Computed values

PBE0-D3(BJ)//ωB97X-D3(BJ) predicts that the gas-phase dissociative ionization e⁻ + phenol → C6H5O⁺ (SMILES Oc1[c]cccc1) + H + 2 e⁻ has a 0 K thermochemical threshold energy of 13.04 eV. HSE06 on r2SCAN geometries predicts that a Zn atom (bonded to 4 O; 2.44 Å from the defect) at interstitial H (charge -1; as a hydroxyl; nearest metals Zn at 2.4 Å, In at 2.7 Å, Zn at 2.8 Å, In at 2.9 Å and In at 2.9 Å) in InGaZnO4 (amorphous, low density, 5.24 g/cm³) (remark: such values missed their lab check; a learned potential made the glass; it may ionize in a larger cell; metals trap two of the electrons, and in HSE06 such forms are almost never as stable as charge +1) has a C_Q (e²qQ/h) of ⁶⁷Zn of 25.2 MHz. transition-state theory on rev-vdW-DF2//r2SCAN+rVV10 predicts that the etch step PF3(g) → F (on 2 Hf) + PF2 (on 1 Hf and 1 O) (PF3 breaking its P-F bond) on bare monoclinic HfO2(001) (1.06 nm² cell) (remark: not checked against measurements; the surface is metastable, as it has a lower form) has a base-10 logarithm of the forward rate per unoccupied site in s⁻¹, from the gas at 1 Torr, 600 °C of 4.0, a log10 k_ads→TS (s⁻¹) at 25 °C, adsorbed state as reactant of 11.1, a log10 k_ads→TS (s⁻¹) at 250 °C, adsorbed state as reactant of 11.6 and a log10 k_ads→TS (s⁻¹) at 600 °C, adsorbed state as reactant of 11.8. BEEF-vdW on rescaled rev-vdW-DF2 geometries gives Ru_Ti in Ti5Si3(0001) (Si/Ti-terminated, site depth 1.1 Å) (remark: the same calculation in rev-vdW-DF2 missed its lab check on pure metals) an energy to replace one titanium atom with ruthenium using the elemental solids as reservoirs of -0.23 eV and a seg. energy (ref. like site at depth 3.8 Å, negative favors this site) of -0.06 eV. ωB97M-V/SMD//B3LYP-D4 gives the aqueous reaction H2O2 + Si(GeH3)(OSiH3)3 → H2O + Si(OGeH3)(OSiH3)3 (undissociated molecules at 1 mol/L in pure water, no explicit solvent) (remark: checked against only a few measurements) a G(products) − G(reactants) at 25 °C of -474.0 kJ mol⁻¹ and a reaction electronic energy of -489.7 kJ mol⁻¹. transition-state theory on optB88-vdW//r2SCAN+rVV10 predicts that the reaction MoCl5 → MoCl4* + Cl* on bare Pnma-NiSi(010) (b < a, c) (in-plane cell area 1.13 nm², pressure of the gas 10 Pa) (remark: r2SCAN+rVV10 missed its lab check on sticking probabilities; an upper limit; no saddle was found; the slab has a lower form) has a log10 of the reactive sticking coefficient at 250 °C of 0.0. RPBE//rev-vdW-DF2 predicts that Mo(PF2)2(PF3)(a) → Mo(PF2)(PF3)(a) + PF2(a) on the molybdenum (110) surface (remark: a ligand is bound by another atom than usual; further bonds break past the saddle) has an E_TS − E_IS, with the adsorbed reactant as initial state of 0.60 eV. RPBE//rev-vdW-DF2 predicts that the reaction AlH2F* → AlH2* + F* on Al/Ir-terminated IrAl(110) (remark: a bond is so stretched that an adsorbate may be little more than its pieces; the saddle has no imaginary mode on a rigid slab) has an E_TS − E_IS, with the adsorbed reactant as initial state of 1.70 eV. RPBE gives regular Ga-O bond near the a-Al2O3/a-InGaZn4O7 interface (0.3 Å into the amorphous InGaZn4O7 from interface 1, total charge 0, reaction: Ga-O + H2 → Ga-H + H-O) (remark: one path at one site in one model; an end point may not be fully relaxed; the products have a lower arrangement; not checked against measurements) a reverse reaction barrier of 0.33 eV and a ΔE_rxn of 0.49 eV. HSE06//r2SCAN+rVV10 predicts that the removal of one surface atom as AlF3(g) on originally bare (0001) face of alpha-Al2O3 after uptake of 7.3 HF molecules per square nanometer (in-plane supercell area: 1.37 nm2) (remark: not checked against measurements; a rebuilt layer, which a real surface needn't reach; an upper bound) has an E_removal (easiest site found, any ligands from the surface) of 3.89 eV. HSE06 on r2SCAN+rVV10 geometries predicts that samarium-doped Hf0.5Zr0.5O2 in the polar Pca2_1 phase, Sm on 12.5% of cation sites with compensating V_O on 3.12% of O sites (fully relaxed, single Hf14Zr14Sm4O62 SQS) (remark: not checked against measurements; the polar phase is strongly distorted; 4f levels left out) has a calculated energy gap (counting any defect levels) of 5.3 eV. RPBE//rev-vdW-DF2 predicts that the reaction of adsorbed HF with adsorbed O to form adsorbed OH and adsorbed F on copper (111) (remark: a lower minimum lies just before the saddle) has an activation energy relative to the separately adsorbed reactants of 0.01 eV.